Within r2SCAN, Cu$_{2}$Au$_{2}$Sn (P4/mbm) is found to have an absorptive part of the interband relative permittivity at 3 eV of 11 and an absorptive part of the interband relative permittivity at 5 eV of 4.9.
Within r²SCAN+rVV10, Cs$_{2}$CaThS$_{4}$ (P2/m) is found to have an atomic volume of 31 Å^3/atom.
Within r2SCAN, FeNi$_{3}$Cu$_{4}$ (C2/m) is found to have a density of electronic states at ε$_{F}$ of 0.56 per eV per atom.
Within r2SCAN, La$_{2}$Ir$_{5}$Zn$_{5}$ (Pmmm) (remark: metallic, and in good metals electrons carry most of the heat) is found to have a B/G of 2.29, a longitudinal sound velocity v$_{L}$ of 4.45 km/s, a transverse speed of sound of 2.34 km/s, a mean sound velocity v$_{m}$ of 2.62 km/s, a Debye temperature (Θ$_{D}$) of 301 K and a minimum lattice contribution to the thermal conductivity of 0.76 W/(m·K).
Within r²SCAN shifted to the HSE06 gap, K$_{3}$Li$_{2}$PdF$_{9}$ (P$\bar{3}$m1) is found to have an ordinary-ray index of refraction at a wavelength of 589 nm of 1.60 and a refractive index along the c axis at 589 nm of 1.63.
Within r2SCAN, Y$_{2}$NiRh$_{3}$As$_{4}$ (P$\bar{4}$m2) is found to have a density of electronic states at ε$_{F}$ of 0.58 per eV per atom.
Within r2SCAN, Eu(SeO$_{3}$)Br (Pnma) is found to have an electron effective mass along a of 48 mₑ.
Within r²SCAN+rVV10, NaCaHgBi (F$\bar{4}$3m) is found to have an electron effective mass for density of states calculations of 0.43 mₑ, an effective conduction band density of states (300 K) of 7.2e+18 per cm³, a splitting between the lowest and second-lowest conduction bands of 0.68 eV, an effective mass (holes) of 0.19 mₑ, a density-of-states mass m$_{d}$* for holes of 0.58 mₑ and an effective DOS N$_{v}$ (T = 300 K) of 1.1e+19 per cm³.
Ta$_{2}$MnCoIr$_{2}$Zn$_{2}$ (P$\bar{4}$m2) was studied in r2SCAN (remark: metallic, and in good metals electrons carry most of the heat), where its B/G equals 2.88, its longitudinal sound velocity v$_{L}$ equals 4.59 km/s, its transverse speed of sound equals 2.23 km/s, its mean sound velocity v$_{m}$ equals 2.51 km/s, its Debye temperature (Θ$_{D}$) equals 307 K and its minimum lattice contribution to the thermal conductivity equals 0.85 W/(m·K).
CaNi$_{6}$Zn$_{6}$ (Immm) was studied in r2SCAN, where its width of the hyperbolic frequency range equals 0.00 eV and its ⟨ε$_{2}$^inter⟩ (800–2500 nm) equals 45.
RbNaTiS$_{3}$ (Cmcm) was studied in r²SCAN+rVV10 shifted to the HSE06 gap, where its RI (long-wavelength limit) equals 2.24, its high-frequency dielectric constant ε$_{∞}$ equals 5.02, its refractive index n (λ = 589 nm) equals 2.48, its birefringence in the long-wavelength limit equals 0.220, its birefringence at 589 nm equals 0.403 and its direct absorption edge (α = 1 μm⁻¹) equals 2.46 eV.
La$_{2}$RhPdAu (P2$_{1}$/m) was studied in r2SCAN, where its ratio of absorption cross-section to particle volume for a small sphere suspended in water at wavelengths of 400 to 700 nm equals 15 μm²/μm³ and its ratio of absorption cross-section to particle volume for a small sphere suspended in water at wavelengths of 700 to 1350 nm equals 6.5 μm²/μm³.
The 121Sb Mössbauer spectrum of Ba$_{4}$Sb$_{6}$O$_{19}$ (I23) was studied in r2SCAN, where its δ$_{IS}$ (Sb, rel. to InSb) equals 8.13 mm/s, its nuclear quadrupole coupling constant of antimony equals -2.04 mm/s, its EFG tensor eigenvalue V$_{zz}$ for Sb equals 4.65 ×10²¹ V/m² and its quadrupole asymmetry parameter for antimony equals 0.77.
SrLaCuGaO$_{5}$ (Cc) was studied in r2SCAN, where its modulus of elasticity in shear equals 55.0 GPa, its E equals 143 GPa, its Poisson's coefficient ν equals 0.30, its ρ equals 5.96 g/cm3, its bulk modulus B equals 120 GPa and its A^U equals 0.16.
Within r2SCAN, Ca6Pd2N (P21/c) is found to have a slope of ln(magnetic moment) vs. ln(volume) of -2.75 and a bulk modulus B of 37.0 GPa.
Within r2SCAN, Ca$_{2}$Ir$_{3}$PdSi$_{4}$ (P$\bar{4}$m2) is found to have a ΔH$_{f}$ of -0.9 eV atom⁻¹.